First-principles data

According to r2SCAN+rVV10, the reaction Sn-O + H2O → Sn-OH + H-O of one molecule with one Sn-O bond in glassy ZnSnO3 (at a typical 2.13 Å Sn–O bond (attacked Sn with CN = 6 to O, leaving O bound to 1 Zn + 2 Sn, angles 102° and 134° to the bond), final state) (remark: a learned potential made the glass; other bonds change too; the molecule falls apart with no barrier; the attacked bond doesn't fully break) has a distance from the attacked Sn to the leaving O of 2.38 Å, a distance from the attacked Sn to the molecule's O of 2.01 Å, a distance from the molecule's O to the transferred H of 3.31 Å and a distance from the leaving O to the transferred H of 1.00 Å.